Simulation summary

Calculations on the reaction MoO2(NH)Br* → MoO2Br* + NH* on Mo/N-terminated β-Mo2N(001) with harmonic transition-state theory on RPBE//rev-vdW-DF2 yield a log10 of the backward rate constant in s⁻¹ (300 °C, per site at unit coverages) of 5.0.
With r2SCAN+rVV10, we obtain for the reaction O-H* + RuO4 → O-RuO3(OH)* at a full inhibitor layer of pivalic acid (bound by tBuCOOH + OH* → C5H9O2* + H2O; 2.8 per nm²) on amorphous SiO2 film surface with an areal OH density of 4.1/nm² (A = 1.45 nm² per cell) (remark: one patch of a glass that a learned potential made; the slab has a lower form) a reacting H-O distance at the transition state (shorter of two) of 1.10 Å, a reacting H-O distance at the transition state (longer of two) of 1.36 Å and a reacting Ru-O distance at the transition state of 2.25 Å.
With rev-vdW-DF2, we obtain for O in place of one Ti atom 2.2 Å below the TiN(100) surface (O displaced from the lattice site after relaxation) (remark: run without spin, though it may be magnetic) a height of O above the clean surface's top atoms of -0.59 Å, a displacement of O from the lattice site of 1.61 Å, a distance from O to the nearest N of 1.49 Å, a Bader charge of O of -0.86 e and a largest displacement of a host atom of 0.90 Å.
With harmonic transition-state theory on RPBE//rev-vdW-DF2, we obtain for the surface reaction HI* + F* → HF* + I* on the Mo(110) surface a log10 of the forward rate constant in s⁻¹ (200 °C, per site at unit coverages) of 12.0, a log10 of the forward rate constant in s⁻¹ (300 °C, per site at unit coverages) of 12.2, a log10 of the forward rate constant in s⁻¹ (400 °C, per site at unit coverages) of 12.2 and a log10 of the backward rate constant in s⁻¹ (300 °C, per site at unit coverages) of 3.9.
Calculations on the gas-phase ion-pair formation e⁻ + SiCl2(AsH3) → SiCl(AsH3)⁺ + Cl⁻ + e⁻ with PBE0-D3(BJ)//ωB97X-D3(BJ) (remark: not checked against measurements) yield a thermochemical threshold energy at 0 K of 7.29 eV.
Calculations on the hcp Ti(0001) / Si-terminated fluorite CoSi2(111) junction (sequence from the lowest layer up, 12:7 near-coincidence of surface cells, strains within 1.1%, 11° rotation between one crystal's close-packed rows and the next's) with RPBE (remark: the same calculation in r2SCAN missed its lab check; an idealized interface) yield a work of adhesion (between the lower Ti and the upper CoSi2) of 3.25 J/m².
Calculations on the Sn-N pair (Sn(Si)–N(Si)) in silicon-I (charge 0, spin 1/2, about C3v symmetry, nucleus: Si with 1 N at 1.87 Å and 3 Si at 2.36 to 2.43 Å, 3.61 Å from the atom with the most spin, mean of 3 alike) with HSE06 yield a net spin on the atom (in its Voronoi cell) of 0.029 electrons, a net p spin on the atom (in its PAW sphere) of 0.004 electrons and a net d spin on the atom (in its PAW sphere) of 0.001 electrons.
Calculations on the conversion of adsorbed C2H5 and adsorbed oxygen into adsorbed CH3CH and adsorbed OH on Ru(10-15) with r2SCAN+rVV10//rev-vdW-DF2 (remark: not checked against measurements) yield a reaction energy (each species adsorbed separately) of 0.20 eV.
With r2SCAN, we obtain for an O atom (bonded to 4 In; 2.98 Å from the defect) at interstitial H (charge -1; as H on metal; nearest metals In at 1.9 Å, In at 2.2 Å, In at 2.6 Å, In at 3.2 Å and In at 3.3 Å) in amorphous In-Ga-Zn oxide (In:Ga:Zn = 10:1:1) (remark: not checked against measurements; a learned potential made the glass; usually not the lowest form at this charge; without the cell's charged background, about 0.2 eV higher per unit of positive charge; with the core hole its sign may differ) an initial-state O 1s binding-energy shift (relative to its element's mean in the defect-free film) of -0.05 eV and an initial-state O 1s binding-energy shift (relative to the same atom without the defect) of 0.00 eV.
With HISS, we obtain for C on O's site next to interstitial H in monoclinic HfO2 [P21/c] (on the O site with 4 Hf neighbours at a mean 2.20 Å, net spin 1 μB at charge 0 and 0 μB at charge -1, in a metastable form at charge 0) (remark: one charge is never the lowest (negative U); such barriers missed their lab check, and real ones can be far lower) a classical capture barrier from the configuration-coordinate curves (electron capture at charge 0) of 1.04 eV and a Marcus capture barrier (electron capture at charge 0) of 1.06 eV.
With ωB97M-V//r2SCAN+rVV10, we obtain for the reaction O-[C3H9Si]* + Ru(EtCp)2 → O-Ru(EtCp)* + [C3H9Si]EtCp (Ru(EtCp)2 = bis(ethylcyclopentadienyl)ruthenium) at a full inhibitor layer of (dimethylamino)trimethylsilane (bound by SiMe3(NMe2) + H* → SiC3H9* + C2H7N; 3.0 per nm²) on hydroxylated m-ZrO2(-111) with 4.5 × 10¹⁴ bridging OH/cm² (A = 1.33 nm² per cell) (remark: not checked against measurements; from a constrained structure, not a true saddle) a transition-state energy (relative to the separated reactants) of 6.12 eV and an activation barrier (from the adsorbed state) of 6.81 eV.
With HSE06, we obtain for an O vacancy in rutile stannic oxide [P42/mnm] (charge +1, spin 1/2, about C2v symmetry, nucleus: Sn with 5 O at 2.01 to 2.06 Å, with the most spin, mean of 2 alike) (remark: the isotropic part lacks core polarization) a principal ¹¹⁹Sn hyperfine value (smallest in size) of -2600 MHz, a principal ¹¹⁹Sn hyperfine value (middle in size) of -2603 MHz and a principal ¹¹⁹Sn hyperfine value (largest in size) of -2814 MHz.
Calculations on oxygen-vacancy–nitrogen complex near the interface of an amorphous Al2O3 film on amorphous In3GaZn2O8 (in the amorphous Al2O3, 5.2 Å away from interface 1) with TASK (remark: one site in one model; the same calculation in HSE06 missed its lab check) yield a transition level above valence band of amorphous In3GaZn2O8 (+1/0) of 0.21 eV and a transition level above valence band of amorphous In3GaZn2O8 (0/-1) of 1.20 eV.
With LDA, we obtain for polar orthorhombic (Pca21) ZrO2 with Si on 6.25% of the cation sites ((111) film at -1% biaxial strain, one quasi-random Zr30Si2O64 cell, uniform polarization reversal with oxygen crossing the cation planes, through Pbcm) (remark: not checked against measurements) a switching barrier of 136.2 meV per formula unit, an energy of the reversed state relative to the start, with the dopants left in place of -3.9 meV per formula unit and a spontaneous polarization (half the charge switched along c) of 78.6 μC/cm².
Calculations on an O atom (bonded to 2 Si at 1.61 to 1.65 Å with an angle of 140°; 3.2 Å from the defect's centre; 0.5 Å into the amorphous Si4O5N2 from the interface) at interstitial H (charge -1; 0.7 Å into the Si from the interface) in a stack of Si4O5N2 on Si(001) with PBEsol ΔSCF on HSE06 geometries (remark: atoms' shifts narrowly missed their lab check; one small model of the interface) yield a core-level O 1s binding-energy shift (relative to the same atom without the defect) of -0.36 eV, an initial-state part of the O 1s shift (relative to the same atom without the defect) of -0.33 eV and a final-state (screening) part of the O 1s shift (relative to the same atom without the defect) of -0.03 eV.
Calculations on loss of NH2 from gas-phase MgI(NH2)⁺ to form MgI⁺ with ωB97M-V//ωB97X-D3(BJ) (remark: not checked against measurements) yield a dissociation energy at 0 K of 2.11 eV.
Calculations on the aqueous conversion of [Ce(NH2O)(H2O)6]²⁺ (distorted dodecahedral, doublet, ligand bound by 1 O on N and 1 amine N) to [Ce(NH2O)(H2O)7]²⁺ (capped square antiprismatic, doublet, ligand bound by 1 O on N and 1 amine N) (balanced by liquid water; ligand, in any protonation state: hydroxylamine) with ωB97M-V/SMD//B3LYP-D4 with no outer waters (remark: not checked against measurements) yield a standard Gibbs energy change at 25 °C of 0.6 kJ/mol.
With r2SCAN on HSE06 geometries, we obtain for C in an interstitial position in monoclinic gallium(III) oxide (charge +3, spin 1/2, about Cs symmetry, nucleus: Ga with 6 O at 1.92 to 2.10 Å, 4.59 Å from the atom with the most spin) (remark: this charge is never the stable one; the isotropic part lacks core polarization; in a test radical the isotropic part was over 25% off the all-electron value) an isotropic ⁶⁹Ga hyperfine coupling a of 26.7 MHz and an axial ⁶⁹Ga hyperfine coupling b (A∥ = a + 2b) of 1.04 MHz.
Calculations on the gas-phase reaction Mo((CH3)3CN)2Cl2 → Mo((CH3)3CN)(NH)Cl2 + CH3C(CH2)CH3 with transition-state theory on PBE0-D3(BJ) with Lindemann falloff (remark: the same calculation in ωB97M-V missed its lab check on main-group rates) yield a log10 of the rate constant in s⁻¹ (300 °C, in 100 Pa of N2) of -7.5.
Calculations on the gas-phase dissociative electron attachment e⁻ + BF3(NHMe2) → BF2(NHMe2) + F⁻ with ωB97M-V//ωB97X-D3(BJ) (remark: not checked against measurements) yield a thermochemical threshold energy at 0 K of 4.12 eV.
Calculations on the gas-phase dissociation NCl2Br⁻ (much stretched) → NCl2 + Br⁻ with ωB97M-V//ωB97X-D3(BJ) (remark: not checked against measurements) yield a dissociation energy at 0 K of 0.23 eV.
With B2GP-PLYP-D3(BJ)//ωB97X-D3(BJ), we obtain for the gas-phase dissociation SiEt(NMe2) → Si(NMe2) + C2H5 (remark: not checked against measurements) a bond dissociation energy at 0 K of 2.79 eV.
With PBEsol with a finer k-mesh on r2SCAN+rVV10 geometries, we obtain for a shorted FeCAP made of (001)-oriented Pca21 Hf0.5Zr0.5O2 and Mo(110) electrodes (8 cation planes thick, ordered alloy, bcc Mo strained to fit the film, abrupt single-domain model, polarization counted from cubic fluorite, with Ti in place of all the outermost cations at its top interface, at the bottom electrode) (remark: the same calculation in r2SCAN+rVV10 missed its lab check; includes any change in the interface's bonding) a change in the electron barrier on polarization switching (pointing away from the electrode minus toward it) of 0.22 eV.
Calculations on atomic B adsorbed on Ni-terminated δ-Ni2Si(100) (axes b < a < c) with optB88-vdW//rev-vdW-DF2 (remark: the same calculation in rev-vdW-DF2 missed its lab check) yield a formation energy (against BH3(g) and H2(g)) of -0.31 eV.
With r2SCAN+rVV10, we obtain for the reaction Ge-S + H2O → Ge-OH + H-S of one molecule with one Ge-S bond in non-crystalline GeS2 (one typical scissile bond of 2.22 Å in the bare host, first coordination shell of the Ge to be attacked: 4 S, of the leaving S: 2 Ge subtending 100°) (remark: a learned potential made the glass) a Bader charge of the attacked Ge of 1.38 e and a Bader charge of the leaving S of -0.67 e.
Calculations on the gas-phase reaction Ti(iBu)(NMe2)3 → Ti(NMe2)3 + iBu with a collision-limit estimate on CCSD(T)//PBE0-D3(BJ) (remark: not checked against measurements) yield a log10 of an upper bound on the high-pressure rate constant in s⁻¹ (200 °C) of -10.0, a log10 of an upper bound on the high-pressure rate constant in s⁻¹ (300 °C) of -4.7 and a log10 of an upper bound on the high-pressure rate constant in s⁻¹ (400 °C) of -1.0.
With PBEsol on HSE06 geometries, we obtain for Zr on Si's site in beta-Si3N4 [P63/m] (charge -1, spin 1/2, about Cs symmetry, nucleus: Si with 4 N at 1.67 to 1.74 Å, 3.25 Å from the atom with the most spin) (remark: the isotropic part lacks core polarization) an isotropic ²⁹Si hyperfine coupling a of -20.4 MHz and an axial ²⁹Si hyperfine coupling b (A∥ = a + 2b) of -1.50 MHz.
With r2SCAN, we obtain for the Σ29(423)[11-2] STGB in a bicrystal of fcc Au (remark: not checked against measurements) a work of separation to the crystal's plain, relaxed faces of 1.60 J/m² and a work of cleaving the perfect crystal on the boundary's planes of 1.96 J/m².
With RPBE on rescaled rev-vdW-DF2 geometries, we obtain for a single chlorine atom substituted into the copper lattice 3.6 Å beneath the (100) face (remark: the same calculation in rev-vdW-DF2 missed its lab check on pure metals) a substitution energy (Cl taken from gaseous HCl minus ½ H2, Cu returned to solid Cu) of 2.70 eV and a segregation energy (from the like site 5.4 Å deep, negative if this site is favored) of 0.11 eV.
With PBEsol, we obtain for Sn substituting for Si at the Σ11 (113)[1-10] symmetric tilt grain boundary in fluorite CoSi2 (one solute atom per 0.94 nm²) (remark: not checked against measurements; the fracture surfaces are metastable) a Rice-Wang change in the work of separation per solute atom (negative if embrittling) (solute left where the cleavage finds it) of -0.52 eV.
With DD-RSH-CAM, we obtain for a Ru dopant on an Al site in alpha-aluminum oxide [R-3c] a distance from the Ru atom to its nearest neighbour, O (charge +3) of 1.86 Å, a displacement of the Ru atom from the lattice site (charge +3) of 0.14 Å, a distance from the Ru atom to its nearest neighbour, O (charge +2) of 1.88 Å, a displacement of the Ru atom from the lattice site (charge +2) of 0.06 Å, a distance from the Ru atom to its nearest neighbour, O (charge +1) of 1.93 Å and a displacement of the Ru atom from the lattice site (charge +1) of 0.06 Å.
With transition-state theory on HSE06-D3(BJ)//r2SCAN+rVV10, we obtain for the reaction [C5H7O2]* + Ru(EtCp)2 → EtCp* + [C5H7O2]Ru(EtCp)* (Ru(EtCp)2 = bis(ethylcyclopentadienyl)ruthenium) at a full inhibitor layer of acetylacetone (enol) (bound by Hacac + OH* → C5H7O2* + H2O; 2.8 per nm²) on wurtzite CoO(0001) with 5.7 bridging OH per nm² (a model of cobalt's native oxide) (1.40 nm² cell, gas at 10 Pa) (remark: not checked against measurements; a structure isn't fully relaxed; from a constrained structure, not a true saddle; the final products' energy is unknown; with estimated vibrations) a log10 of the net rate per site in s⁻¹, ignoring competing reactions (150 °C) of -77.1, a log10 of the net rate per site in s⁻¹, ignoring competing reactions (250 °C) of -62.5 and a log10 of the net rate per site in s⁻¹, ignoring competing reactions (350 °C) of -52.6.